Simulation summary

[SevenNet-l3i5 (machine-learned potential)] barium scandium oxide (Ba3Sc2O6) in I4/mmm, No. 139: formation energy = -3.04 eV/atom